First-principles data

[optB88-vdW//rev-vdW-DF2] reaction HF* → F* + H* on Ni/Si-terminated NiSi(010) (axes b < a < c) (remark: not checked against measurements): ΔE of reaction with adsorbates at infinite separation = -1.87 eV